Simulation summary

At the r²SCAN level, AgSn2Sb3 (11-1) (#9) shows a surface energy σ of 0.4 J m⁻². At the the study of a defect (r2SCAN+rVV10, against HSE06's band edges) level, a vanadium atom occupying a Ga lattice site in Ga2Te3 (#9) shows a mid-gap defect formation energy in the most favourable chemical-potential limit of 1.00 eV and a defect formation energy at mid-gap on the lowest-energy site under the most favorable growth conditions of 1.00 eV. According to r²SCAN, Ti3Pd2 (110) (#123) has a surface energy σ of 1.8 J m⁻². At the r2SCAN, from the Fermi surface level, Ba2Ag5Al5 (Amm2) shows an average Drude plasma frequency of 2.71 eV. According to r²SCAN, rosiaite-type CaSb2O6 has a formation energy of -2.1 eV per atom. According to a search for hops corrected in HSE06 (with a learned potential, which alone relaxed some or all structures), BaSr4Au2O8 (#139) (ion: Cu, by: interstitial, directions: 1) has a copper interstitial migration energy along the most favorable pathway (HSE06) of 1.195 eV. According to r²SCAN, Sc2Rh3Ga (#166) has a cell volume per atom of 16 Å3/atom. According to r2SCAN+rVV10, Cs2KBi2Br9 (#164) has a formation energy of -1.4 eV per atom. At the r²SCAN level, the (112) surface of NbMo (Cmmm) shows an electron work function of 4.1 eV. According to r²SCAN, BaCu2Ga3 (#63) has a calculated density of 7.03 g/cm^3, an energy relative to the most stable decomposition products of -5 meV atom⁻¹, a cohesive energy of 3.42 eV per atom and a N(E_F) of 0.22 per eV per atom. According to an optimally tuned hybrid with spin-orbit coupling, CuBe2AlTe4 (I-42m) has a theoretical E_g of 2.5 eV. According to r2SCANh, SnTe8Se7O32 (#1) has a theoretical E_g of 4.2 eV.